First-principles data

Task: estimate the r2SCAN with HSE06 band edges result for the point defect Fe$_\text{i}$ in luzonite-type Ga$_{0.75}$Al$_{0.25}$As (ordered alloy) (remark: a lower state may be missing).
Answer: zero-phonon line energy E$_{ZPL}$ for capture of a hole by the defect with charge 0 1.09 eV, Franck–Condon shift for hole capture at charge 0 0.17 eV, average phonon energy ⟨ħω⟩ for hole trapping at a defect of charge 0 26 meV, lower bound to the Huang-Rhys S factor for hole capture at a centre in charge state 0 6.6, ΔE$_{b}$ (classical, nonradiative hole capture, q = 0) 1.24 eV and PL band width W(300 K) for hole capture by the 0 state 0.23 eV

Task: estimate the GGA-PBEsol result for a (111) superlattice of rock-salt MgO and ZnO (2 and 2 cation planes in turn, stress-free, space group R-3m, pseudocubic axes a ≤ b ≤ c) (remark: not checked against measurements).
Answer: lattice parameter a 4.239 Å, b lattice parameter 4.239 Å, c lattice parameter 4.239 Å, V/Z 19.05 Å³ and largest cell-angle deviation Δθ$_{max}$ from 90° 0.1 degrees

Q: What does HISS give for O$_\text{i}$–O$_\text{i}$ in InGaZnO$_{4}$ in P2/m (cation-ordered structure, total magnetic moment 1 μB for q = +1 and 0 μB for q = 0) (remark: one charge is never the lowest (negative U); the pair isn't bound at some charges; this method missed its lab check)?
A: The trap level E$_{t}$ − E$_{v}$ (+/0) is 1.16 eV and the trap depth E$_{c}$ − E$_{t}$ (+/0) is 2.89 eV.

Task: estimate the r2SCAN ΔSCF on r2SCAN+rVV10 geometries result for a Zr atom (in a molecule with no bond to the surface; bonded to 3 N and 5 C) of intact adsorbed ZrCp(NMe2)3 on hydroxylated α-Al2O3(0001), with 15.3 bridging OH per nm² (coverage 0.73 per nm²) (remark: its lab check passed, but had no case like this; its calibration, in a metal, may not carry over; less sure for a transition metal in a compound).
Answer: Zr 3d5/2 BE (vs. E$_{vac}$ of the adsorbate-free surface, one-point calibration to experiment) 184.60 eV

Q: What does rev-vdW-DF2//r2SCAN+rVV10 give for the reaction SiH2CH3* + H* → SiH2* + CH4(g) (elimination from an adsorbed fragment; the group's CH3 leaves with the other site's H) at two neighbouring rebonded atoms at a step's foot (Si-SiH2CH3 and Si-H) on stepped silicon (001)-(2×1) surface, rebonded SB edge structure, all other surface sites capped by H (4.73 nm² slab cell) (remark: not checked against measurements)?
A: The energy barrier measured from the start of the path is 2.76 eV.

Task: estimate the r²SCAN result for a free-standing 0.45 nm thick (10-11) film of Ti in P63/mmc (4 atomic layers, both faces Ti-terminated and cut 0.37 Å above the next layer, 300 K, current along [1-210]) (remark: not checked against measurements; magnetic here, unlike the bulk, perhaps spuriously; very sensitive to the Fermi level).
Answer: width-normalized ballistic conductance at ΔE$_{F}$ = -0.2 eV 1.20 G₀/nm, width-normalized ballistic conductance at ΔE$_{F}$ = -0.1 eV 0.543 G₀/nm, width-normalized ballistic conductance at ΔE$_{F}$ = +0.1 eV 0.632 G₀/nm and width-normalized ballistic conductance at ΔE$_{F}$ = +0.2 eV 1.97 G₀/nm

Task: estimate the PBEsol on HSE06 geometries result for a Si dangling bond (backed by three Si, a centre of the Pb family) with added F (charge 0; 0.1 Å into the Si from the interface; nearest its centre are F at 0.8 Å, Si at 0.8 Å and Si at 2.6 Å) in a stack of SiO$_{2}$ layer on the (110) surface of silicon (remark: atoms' shifts narrowly missed their lab check; one small model of the interface).
Answer: initial-state contribution to the defect-induced O 1s binding-energy shift ΔE$_{B}$ of an individual atom 3.3 Å from the defect center (algebraically lower of 2 distinct shifts at that distance) -0.11 eV, defect-induced initial-state O 1s binding-energy shift for one atom 3.3 Å from the defect center (higher-valued of 2 site types at that distance) 0.01 eV, initial-state O 1s BE with the defect minus that without it, for one atom 3.5 Å from the defect center 0.01 eV, initial-state O 1s BE with the defect minus that without it, for one atom 3.6 Å from the defect center -0.08 eV, initial-state Si 2p BE with the defect minus that without it, for one atom 3.6 Å from the defect center -0.05 eV and initial-state contribution to the defect-induced Si 2p binding-energy shift ΔE$_{B}$, averaged over 2 atoms at a distance of 3.7 Å from the defect center -0.03 eV

Q: What does RPBE give for a near-interface Ge dangling bond with two Si and one Ge back-bonds at SiO$_{2}$ on strain-relaxed Si$_{0.5}$Ge$_{0.5}$(001) (0.5 Å into the Si0.5Ge0.5 from interface 2, total charge 0, reaction: Ge-H + NH3 → Ge-NH2 + H2) (remark: one path at one site in one model; an end point may not be fully relaxed; the path dips below its start; not checked against measurements)?
A: The initial-state energy relative to the isolated neutral passivated site and gas-phase NH$_{3}$ is 0.69 eV.

Task: estimate the r2SCAN+rVV10 result for an iron adatom on zinc (0001).
Answer: shortest interatomic distance to Zn at the equilibrium adsorption site (lowest in energy) 2.42 Å, elevation above the unadsorbed surface's outermost atom at the energetically lowest site 1.79 Å, QTAIM (Bader) charge at the minimum-energy site 0.13 e and abs(μ$_{spin}$) on the adatom (Hirshfeld, lowest site) 3.49 μB

Q: What does r2SCAN+rVV10 give for single-layer MoSe$_{2}$ capped with one H-MoSTe layer (Te-Mo-S, S outermost) in AbA-CaC stacking order (stacking order: bottom → top, anions: uppercase, in-plane lattices: strained to match) (remark: not checked against measurements)?
A: The E$_{v}$(Γ) vs. top-surface vacuum level is -6.122 eV, the layer-resolved VBM weight (layer 1, numbered bottom to top) is 2 %, the layer-resolved VBM weight (layer 2, numbered bottom to top) is 98 %, the CB edge position (K point) vs. top vacuum level is -5.471 eV, the contribution of layer 1 from the bottom to the conduction band minimum is 100 % and the contribution of layer 2 from the bottom to the conduction band minimum is 0.00 %.

Task: estimate the LAK on r2SCAN geometries result for an O atom (bonded to 3 Ga; 2.83 Å from the defect) at interstitial H (charge -1; as a hydroxyl; nearest metals Ga at 2.2 Å, Ga at 2.3 Å, In at 2.7 Å, Ga at 3.3 Å and Ga at 3.6 Å) in amorphous In-Ga oxide (In:Ga = 1:5) (remark: such values missed their lab check; a learned potential made the glass; the structure isn't a minimum in HSE06; it may ionize in a larger cell; metals trap two of the electrons, and in HSE06 such forms are almost never as stable as charge +1).
Answer: ¹⁷O C_Q 5.86 MHz

Q: What does RPBE on r2SCAN geometries give for niobium impurity atoms dissolved in PtAl$_{2}$ in Fm$\bar{3}$m (Δμ$_{i}$ ≤ 0 and vacancy E$_{f}$ ≥ 0 as the only bounds on the rich limits, no limits from other compounds) (remark: the same calculation in r2SCAN missed its lab check)?
A: The activation energy for Al-vacancy-mediated diffusion at equilibrium under Pt-rich conditions, referenced to the most stable site is 1.84 eV and the activation energy for Al-vacancy-mediated diffusion at equilibrium under Al-rich conditions, referenced to the most stable site is 3.16 eV.

Task: estimate the HSE06-D3(BJ)//r2SCAN+rVV10 result for the reaction Co* + 2 Cl* + 2 CH3OH(g) → Co(OCH3)2(g) + 2 HCl(g) at the added Co atom (originally bonded to 4 Cl) on CoCl$_{2}$(10$\bar{1}$4) slab with one more CoCl$_{2}$ unit (lateral cell area of 1.49 nm²) (remark: r2SCAN+rVV10 missed its lab check on which materials etch).
Answer: overall reaction energy, normalized per atom removed 3.10 eV

Task: estimate the r²SCAN result for an H atom (neighbours Ga at 1.55 Å (which has 3 O), Ga at 1.93 Å (4 O); nearest O at 2.42 and 2.47 Å) at an O vacancy with one H 2.9 Å away (charge -1; as H on metal; the missing O was bonded to 3 Ga; the metals nearest to the vacant site are Ga at 1.3 Å, Ga at 1.6 Å, Ga at 2.6 Å, Ga at 3.5 Å and Ga at 3.5 Å) in amorphous Ga2O3 (remark: such values missed their lab check, which had only other elements; a learned potential made the glass; metals trap two of the electrons).
Answer: NQCC C_Q for ²H 0.101 MHz and asymmetry η$_{Q}$ of the quadrupole coupling tensor 0.03

Task: estimate the r2SCAN+rVV10 result for the reaction Si-H + H2 → Si-H + H2 of one molecule with one Si-H bond in amorphous silicon nitride with excess silicon and 13 at.% incorporated H (SiN:H, simulated as Si$_{52}$N$_{56}$H$_{16}$) (lowest of all such bonds tested) (remark: this method missed its lab check on reaction energies; the glass is a bond-switching model; an exchange, so it measures only a rearrangement of the glass).
Answer: E(reacted glass) + E(gas-phase by-product) − E(pristine glass) − E(gas-phase reactant) 0.00 eV

Task: estimate the rev-vdW-DF2 on r2SCAN+rVV10 geometries result for one Cl atom on free-standing graphene with a divacancy whose 4 rim atoms are replaced by N and O in turn (atom at the site where it lands).
Answer: total magnetic moment μ$_{tot}$ (spin contribution) 0.64 μB

Task: estimate the r²SCAN result for V-doped 3C-SiC (F-43m) with 3.12% of the C sites substituted (1.5×10²¹ cm⁻³) (neutral impurities periodically arranged on sites of 3m symmetry, undoped crystal's r2SCAN cell dimensions, no spin-orbit interaction) (remark: not checked against measurements; its carriers are neither clearly free nor bound; the valence band edge is ill-defined).
Answer: calculated average energy of the lowest majority-spin dopant band in the gap above the VB edge 0.36 eV, calculated bottom of the lowest majority-spin impurity band in the gap, above the valence band edge 0.18 eV, calculated majority-spin lowest impurity band in the gap, top above the valence band maximum 0.51 eV, filling of the lowest majority-spin dopant-induced band inside the gap 100 %, share on V of the lowest majority-spin impurity band in the gap 46 % and percentage of the lowest majority-spin in-gap impurity band on the neighbors of V 18 %

Task: estimate the r2SCAN+rVV10 result for a surface O atom (bonded to 3 Zr, and to Si of the adsorbate; 0.4 Å below the adsorbate-free surface's top heavy atom) beside intact adsorbed Si(OEt)4 on bare monoclinic ZrO2(-111) (coverage 0.75 per nm²).
Answer: shortest O–Zr bond 2.27 Å, distance from O to its farthest bonded Zr neighbor 2.33 Å and O–Si bond length to the adsorbate 1.74 Å

Task: estimate the GGA-PBEsol result for an anatase cell of 16 TiO$_{2}$ units with 1 Y and 1 P occupying Ti positions (most stable of the configurations tested, unstressed) (remark: the same calculation in r2SCAN+rVV10 missed its lab check; the rutile cell can't hold a distortion that may lower it; these methods wrongly put other TiO2 phases below rutile).
Answer: energy difference ΔE relative to the rutile structure -61.1 meV per formula unit

Task: estimate the optB88-vdW//rev-vdW-DF2 result for the reaction MoCl5(g) + 9 SiH3Cl(g) → MoSi2(s) + 7 SiCl2(g) + 27/2 H2(g) (remark: this method missed its lab check, putting depositions too far uphill).
Answer: Gibbs reaction energy at 400 °C, all gases at 1 bar each -4.43 eV

Q: What does HSE06-D3(BJ) give for the band of the antisymmetric C-H stretch of CH3 bonded to Si (6 modes per cell) at the reacting site before the step O-SiMe3* + SiCl4 → O-SiCl3* + SiMe3Cl (earlier: SiMe3(NMe2) binds at O-H and loses NMe2 as HNMe2) on α-cristobalite SiO$_{2}$(101) surface with 4.9 single silanol groups per nm² (lateral cell size 1.6 nm²)?
A: The mean internuclear distance r of the bonds taking part in the stretch is 1.094 Å.

Q: What does r2SCAN ΔSCF on r2SCAN+rVV10 geometries give for an O atom (bonded to 3 Al of the surface) of the adsorbed product of the step OMe* → O* + CH3* (earlier: OMe is adsorbed alone) on bare Al(111) (coverage 0.91 per nm²) (remark: not checked against measurements; the product may have lower forms)?
A: The core-level O 1s binding-energy shift (relative to O bonded to H and C in gaseous MeOH, after adding the adsorbate-free surface's work function) is -4.08 eV, the initial-state part of the O 1s shift (relative to O bonded to H and C in gaseous MeOH, after adding the adsorbate-free surface's work function) is 0.31 eV and the final-state (screening) part of the O 1s shift (relative to O bonded to H and C in gaseous MeOH, after adding the adsorbate-free surface's work function) is -4.39 eV.

Q: What does LDA give for Zn- and Mo-codoped o-ZrO$_{2}$ (Pca2₁), Zn at 6.25% and Mo at 6.25% of the cation sublattice (mechanically free, single SQS configuration Zr$_{28}$Zn$_{2}$Mo$_{2}$O$_{64}$, uniform polarization flip, spacer layers turn polar and polar layers turn into spacers) (remark: the same calculation in r2SCAN+rVV10 missed its lab check; real films switch at far lower fields)?
A: The theoretical intrinsic coercivity from the steepest slope of the polarization-reversal path, forward is 7.1 MV/cm and the intrinsic switching field from the maximum slope of the energy path, backward is 9.7 MV/cm.

Q: What does PBE0-D3(BJ)//ωB97X-D3(BJ) give for IrCl(CO)₃ + SiH₂I₂ → IrI(CO)₃ + SiH₂ClI (gas-phase ligand exchange) (remark: not checked against measurements)?
A: The 298 K reaction enthalpy is -47.6 kJ mol⁻¹.

Task: estimate the BEEF-vdW on rev-vdW-DF2 geometries result for an ordered monolayer of the carboxylic acid C13H26O2 (R-COOH → RCOO* + H*, R = dodecyl, H* on a surface anion) on bare tetragonal SrTiO3(001), TiO2-ended (grafting density 4.95 molecules/nm², 3 per simulation cell) (remark: this kind of calculation missed its lab check; such changes were mostly too negative).
Answer: ΔΦ (vacuum level shift, no band bending) -0.75 eV

Q: What does HSE give for extra H atom at an interstitial site near the amorphous Y$_{2}$O$_{3}$/amorphous SiO$_{2}$ interface (host a-SiO$_{2}$, depth from interface 1: 2.0 Å, bonded neighbors: 1 O at q = +1, 1 Si at q = -1) (remark: one site in one model; the H stays a proton, with its electrons on the stack's own atoms; this method missed its lab check)?
A: The isotropic hyperfine coupling constant A$_{iso}$ of the 89Y nucleus with the most spin density, charge state 0 is -80.4 MHz.

Task: estimate the transition-state theory on RPBE//r2SCAN+rVV10 result for the reaction H2S(g) → SH* + H* (dissociative adsorption; SH goes to the Ga atom and H to the As atom) at two bonded surface atoms (bare Ga and bare As) on (111)A-oriented GaAs with a clean 2×2 surface (1.66 nm² slab cell) (remark: r2SCAN+rVV10 missed its lab check on barriers).
Answer: log10(rate/s⁻¹) per free site from the gas at 1 Torr, 400 °C -2.9, log10(rate/s⁻¹) per free site from the gas at 1 Torr, 550 °C -1.9 and log10(rate/s⁻¹) per free site from the gas at 1 Torr, 700 °C -1.2

Q: What does HSE give for an extra K atom on the surface of free-standing pentagonal monolayer PdSe$_{2}$ (remark: a hybrid suits the metal reservoir poorly; not checked against measurements)?
A: The E$_{f}$(q = 0), μ_K = μ(bcc K) is -0.88 eV.

Q: What does r2SCAN + T-matrix give for the point defect N$_\text{P}$ in zinc-blende AlP in F$\bar{4}$3m (uncharged) (remark: not checked against measurements)?
A: The frequency of the lowest phonon-scattering resonance, sharp or broad, determined from scattering phase shifts is 6.6 THz.

Q: What does HSE give for an Al atom (bonded to 3 O at 1.77 to 1.79 Å and 1 N at 1.78 Å; bonded to the added N; 5.1 Å into the amorphous Al2O3 from the interface) at an O vacancy with added N (charge -1; 5.3 Å into the amorphous Al2O3 from the interface) in a stack of a-Al$_{2}$O$_{3}$/a-InGaZn$_{4}$O$_{7}$ stack (remark: one small model of the interface)?
A: The ground-state intrinsic atomic orbital (IAO) charge on the aluminum atom is 1.29 e.

Task: estimate the r²SCAN result for an O atom (neighbours Ga at 1.86 Å (which has 4 O), Zn at 1.96 Å (4 O), Zn at 2.05 Å (4 O), In at 2.26 Å (6 O)) in In-Ga-Zn oxide (amorphous, 2:1:3 metal atomic ratio) (pristine, quenched model 3) (remark: not checked against measurements; a learned potential made the glass).
Answer: initial-state contribution to the O 1s binding energy shift from the average over O atoms in the defect-free film 0.58 eV

Q: What does RPBE + defect scattering theory give for Re$_\text{i}$–Va$_\text{Co}$ in CoSi$_{2}$ in Fm$\bar{3}$m (in a hole beside the vacant site) (remark: not checked against measurements)?
A: The Δρ$_{0}$/c in the dilute limit is 22.7 μΩ cm per at.%.